DFT results

With DFT-HSE06, we obtain for the (11-20) surface of rhombohedral Co<sub>2</sub>IrPt in R-3m (thickness t = 4.0 Å) a DOS within ~0.2 eV of E<sub>F</sub> of 0.228 states/eV per atom and a largest local spin magnetic moment μ<sub>spin</sub> of 2.451 μB.
Calculations on the (11-20) surface of trigonal P<sub>2</sub>TiW in P-3m1 (thickness t = 11.2 Å) with DFT-PBEsol yield a DOS within ~0.2 eV of E<sub>F</sub> of 0.663 states/eV per atom.
With rev-vdW-DF2, we obtain for a 2D form of hexagonal niobium(IV) telluride in P6<sub>3</sub>/mmc (2-layer-thick film) a DOS within ~0.2 eV of E<sub>F</sub> of 0.849 states/eV per atom.
Calculations on the (100) surface of tetragonal GeIrLaN in P4/nmm (thickness t = 12.1 Å) with vdW-DF3-opt2 yield a DOS within ~0.2 eV of E<sub>F</sub> of 0.326 states/eV per atom.
Calculations on the (10-11) surface of rhombohedral Pd<sub>3</sub>S<sub>2</sub> in R32 (thickness t = 4.4 Å) with TM yield a DOS within ~0.2 eV of E<sub>F</sub> of 0.501 states/eV per atom.
With DFT-r2SCAN, we obtain for the (010) surface of orthorhombic GeMn<sub>6</sub>V<sub>5</sub> in Cmmm (thickness t = 18.1 Å) (remark: doubtful) a DOS within ~0.2 eV of E<sub>F</sub> of 0.476 states/eV per atom, a spin polarization P close to the Fermi level of 12.01 % and a largest local spin magnetic moment μ<sub>spin</sub> of 3.558 μB.
With DFT-PBEsol, we obtain for the (100) surface of tetragonal ordered Zr<sub>0.75</sub>Ti<sub>0.25</sub>N in I4/mmm (thickness t = 4.5 Å) (remark: doubtful) a DOS within ~0.2 eV of E<sub>F</sub> of 0.476 states/eV per atom.
Calculations on BaIr in P63/mmc with r2SCAN+SOC yield a DOS within ~0.2 eV of E<sub>F</sub> of 1.306 states/eV per atom.
With DFT-r2SCAN, we obtain for the (101) surface of tetragonal Co<sub>2</sub>MgZr<sub>3</sub> in P4/mmm (thickness t = 5.9 Å) (remark: doubtful) a DOS within ~0.2 eV of E<sub>F</sub> of 0.805 states/eV per atom.
Calculations on SrCa2Zn3 in P4/mmm with vdW-DF3-opt2 yield a DOS within ~0.2 eV of E<sub>F</sub> of 0.727 states/eV per atom.
Calculations on the (101) surface of tetragonal IrRh<sub>2</sub>Ta<sub>3</sub> in P4/mmm (thickness t = 11.0 Å) with DFT-HSE06 yield a DOS within ~0.2 eV of E<sub>F</sub> of 0.511 states/eV per atom.
With DFT (LDA), we obtain for the (110) surface of tetragonal Al<sub>3</sub>AuRu<sub>2</sub> in P4/mmm (thickness t = 8.7 Å) a DOS within ~0.2 eV of E<sub>F</sub> of 0.442 states/eV per atom.
With MS1, we obtain for tetragonal manganese aluminum in I4<sub>1</sub>/amd a DOS within ~0.2 eV of E<sub>F</sub> of 0.348 states/eV per atom, a ⟨v<sub>F</sub>⟩ of 4.676 10⁵ m/s, a spin polarization P close to the Fermi level of -18.77 % and a largest local spin magnetic moment μ<sub>spin</sub> of 3.002 μB. In experiments on MnAl (τ, P4/mmm), the ordered moment is 1.94 μB (for Mn).
With r2SCAN+D3(BJ)-ATM, we obtain for the (11-20) surface of hexagonal Cu<sub>2</sub>InMg in P6<sub>3</sub>/mmc (thickness t = 10.9 Å) (remark: doubtful) a DOS within ~0.2 eV of E<sub>F</sub> of 0.392 states/eV per atom.
Calculations on the (001) surface of Sc4TiO4Se4 in C2/m (16.2 Å film) with HSEsol yield a DOS within ~0.2 eV of E<sub>F</sub> of 0.081 states/eV per atom.
Calculations on the (11-20) surface of rhombohedral Cu<sub>2</sub>NiPd in R-3m (thickness t = 3.9 Å) with HSEsol yield a DOS within ~0.2 eV of E<sub>F</sub> of 0.276 states/eV per atom, a spin polarization P close to the Fermi level of 16.05 % and a largest local spin magnetic moment μ<sub>spin</sub> of 0.918 μB.
With WC, we obtain for a (110) film of ScAuZnAl (about 9 Å thick, with Cd for the outermost Zn) a DOS within ~0.2 eV of E<sub>F</sub> of 0.411 states/eV per atom.
With r2SCAN+D3(BJ)-ATM, we obtain for the (110) surface of Ba2Ir3O8 in C2/m (16.7 Å film) a DOS within ~0.2 eV of E<sub>F</sub> of 0.485 states/eV per atom.
Calculations on tetragonal Al<sub>2</sub>Co<sub>3</sub>Nb in P4/mmm with r2SCAN+rVV10 yield a DOS within ~0.2 eV of E<sub>F</sub> of 0.452 states/eV per atom.
Calculations on the (0001) surface of trigonal Cr<sub>2</sub>Mn in P-3m1 (thickness t = 12.2 Å) with r2SCAN+rVV10 (remark: doubtful) yield a DOS within ~0.2 eV of E<sub>F</sub> of 1.150 states/eV per atom.
Calculations on the (10-10) surface of hexagonal Cu<sub>2</sub>LaMg in P6<sub>3</sub>/mmc (thickness t = 7.9 Å) with HSE03 (remark: doubtful) yield a DOS within ~0.2 eV of E<sub>F</sub> of 0.632 states/eV per atom.
Calculations on tetragonal CaFeSn<sub>3</sub> in I4mm with SCAN+rVV10 yield a DOS within ~0.2 eV of E<sub>F</sub> of 0.516 states/eV per atom, a spin polarization P close to the Fermi level of -33.13 % and a largest local spin magnetic moment μ<sub>spin</sub> of 1.914 μB.
With DFT (LDA), we obtain for the (001) surface of monoclinic Cu<sub>2</sub>NiSn<sub>4</sub> in C2/m (thickness t = 10.3 Å) a DOS within ~0.2 eV of E<sub>F</sub> of 0.391 states/eV per atom.
Calculations on the (110) surface of MgLaNiAl in Cmc21 (7.9 Å film) with DFT-r2SCAN yield a DOS within ~0.2 eV of E<sub>F</sub> of 0.693 states/eV per atom.